DFT (r2SCAN) gives NbIr2 (space group P6/mmm) a density ρ of 17.00 g/cm3, an average nearest-neighbor distance of 2.621 angstrom, a unit cell dimension a of 4.388 angstrom, a c lattice constant of 2.796 angstrom and a mean bond length between the Ir site and its 11 nearest neighbours of 2.778 angstrom.
r²SCAN+D3(BJ) gives trigonal PtS8Zr3 (space group P-3m1, #164) a density ρ of 4.651 g/cm3, an average nearest-neighbor distance of 2.518 angstrom, a unit cell dimension a of 3.632 angstrom and a mean bond length between the Zr site and its 6 nearest neighbours of 2.555 angstrom.
DFT (PBEsol) gives tetragonal NaO4Rb2Sb (space group I-4, #82) a density ρ of 4.004 g/cm3, an average nearest-neighbor distance of 2.202 angstrom, a unit cell dimension a of 6.303 angstrom, a c lattice constant of 7.926 angstrom and a mean bond length between the Rb site and its 4 nearest neighbours of 2.910 angstrom.
In experiments on CdS (hexagonal, P63mc), the density is 4.82 g/cm³ (298 K). DFT (PBEsol) predicts that hexagonal cadmium sulfide (space group P63mc, #186) has a density ρ of 4.835 g/cm3, an average nearest-neighbor distance of 2.525 angstrom, a unit cell dimension a of 4.127 angstrom, a c lattice constant of 13.46 angstrom and a mean bond length between the Cd site and its 4 nearest neighbours of 2.526 angstrom.